YAlCO [P63mc], N on the C site, 1/8 substitution
functional: PBEsol
substitution energy: -1.46 eV

In4Ga3AlSb8 [Cm], Si substituting for Ga (site 2 of 3), 1 in 6
functional: BEEF-vdW
remark: doubtful
substitution energy: 1.19 eV

Sr2Pd4InAs3 [C222], Pt substituting for Pd (site 1 of 3), 1 in 12
functional: PBEsol
substitution energy: 0.14 eV

2H-WTe2 [P63/mmc], Sb substituting for Te, 1 in 16
functional: r2SCAN+rVV10
substitution energy: 1.31 eV

PdNb2S6 [C2/m], Bi substituting for S (site 2 of 3), 1 in 18
functional: PET-OMat-S (machine-learned potential)
remark: doubtful: it includes the strain energy of another functional's geometry
substitution energy: 1.52 eV

stannite Cu2HgSnTe4, Ru on the Sn site, 1/4 substitution
functional: r2SCAN+rVV10
substitution energy: 1.37 eV

La3TiSb5 [P63/mcm], As on the Sb site (8-fold site), 1/20 substitution
functional: MACE-MPA-0 (machine-learned potential)
substitution energy: -0.17 eV

wurtzite-kesterite Ag2ZnSiS4, Hg on the Zn site, 1/4 substitution
functional: HSE06
remark: doubtful: it includes the strain energy of another functional's geometry
substitution energy: 1.49 eV

Cr3Si-type V3Pt, Cu on the Pt site, 1/8 substitution
functional: HSE06
remark: doubtful: it includes the strain energy of another functional's geometry
substitution energy: 2.45 eV

SrZn2Al5 [Immm], Ga substituting for Al (7-fold site), 1 in 20
functional: r2SCAN
substitution energy: -0.10 eV

Sr2ZnTe2F2 [P-4m2], Cl on the F site (site 2 of 2), 1/8 substitution
functional: PBEsol
substitution energy: 2.84 eV

Ba5Bi2P [P-1], C on the P site, 1/4 substitution
functional: PBEsol
substitution energy: 4.31 eV

Mo3SnS6Se2 [P3m1], P on the S site (site 2 of 6), 1/18 substitution
functional: PET-OMAD-S (machine-learned potential)
remark: doubtful: it includes the strain energy of another functional's geometry
substitution energy: 1.37 eV

ZnGaAsS [R3m], Ge on the Ga site, 1/13 substitution
functional: PET-MAD-S 1.6+D3(BJ) (machine-learned potential)
substitution energy: 1.23 eV

niobium oxytriiodide (NbOI3) [C2], Zr on the Nb site, 1/6 substitution
functional: r2SCAN+rVV10
substitution energy: -1.29 eV

La4NS3Cl3 [P63mc], P substituting for N, 1 in 4
functional: PET-OMat-S (machine-learned potential)
substitution energy: 2.79 eV

kesterite copper zinc germanium sulfide, Na on the Cu site (site 1 of 2), 1/10 substitution
functional: r2SCAN
substitution energy: -0.98 eV

Ti5Se4 [I4/m], Y substituting for Ti (12-fold site), 1 in 15
functional: PET-OMat-S (machine-learned potential)
substitution energy: 1.21 eV

zirconium triselenide (ZrSe3) [P21/m], Ge on the Se site (site 2 of 3), 1/24 substitution
functional: r2SCAN
remark: doubtful: it includes the strain energy of another functional's geometry
substitution energy: 1.46 eV

CoAuSn6 [R-3], Ag on the Au site, 1/4 substitution
functional: HSE06
substitution energy: 0.54 eV

kyanite (Al2SiO5) [P-1], Li on the Si site (site 2 of 2), 1/8 substitution
functional: MACE-MPA-0 (machine-learned potential)
substitution energy: 9.15 eV

Sc2Pd5Al [Pbam], La on the Sc site, 1/8 substitution
functional: PET-MAD-S 1.6 (machine-learned potential)
substitution energy: 0.90 eV

NiBiTe [P3m1], In on the Bi site, 1/9 substitution
functional: HSE06
substitution energy: 0.14 eV

Y2Pd6P3 [P31m], As on the P site, 1/9 substitution
functional: r2SCAN+D3(BJ)-ATM
substitution energy: 0.48 eV

Co2Al3Si [Fd-3m], Fe substituting for Co, 1 in 8
functional: LDA
remark: doubtful: it includes the strain energy of another functional's geometry
substitution energy: 0.07 eV

Sc6AlSn [P4/mmm], Cd on the Sn site, 1/4 substitution
functional: HSE06
remark: doubtful: it includes the strain energy of another functional's geometry
substitution energy: 1.04 eV

RuWO5 [Amm2], Se substituting for O (next to 2 Ru and 1 W), 1 in 20
functional: PBEsol
remark: doubtful: two programs disagree under PBEsol
substitution energy: 3.56 eV

gamma-CuTi-type TiAg, Cd on the Ti site, 1/16 substitution
functional: r2SCAN+SOC
remark: doubtful: it includes the strain energy of another functional's geometry
substitution energy: 0.79 eV

β-SeO2 [Pmc21], Cr substituting for Se (site 2 of 2), 1 in 8
functional: LDA
remark: doubtful: it includes the strain energy of another functional's geometry
substitution energy: -1.79 eV

Cd7Se2Te5 [R3m], Au on the Cd site (site 4 of 7), 1/21 substitution
functional: AM05
remark: doubtful: it includes the strain energy of another functional's geometry
substitution energy: 2.16 eV

In3AlP2As2 [Amm2], N on the As site, 1/8 substitution
functional: r2SCAN
substitution energy: 0.98 eV

L12 NbIr3, Sb on the Ir site, 1/24 substitution
functional: rev-vdW-DF2
remark: doubtful: it includes the strain energy of another functional's geometry
substitution energy: 2.56 eV